Calculated properties

| crystal | space group | functional | remark | energy of mixing ΔE_mix (reference states: RbCsAu4P2 and RbCsAg4P2, both in space group I-4m2) [meV/atom] |
|---|---|---|---|---|
| RbCsAgAu3P2 | Cm, #8 | HISS+SOC | doubtful: it includes the strain energy of another functional's geometry | -4.553 |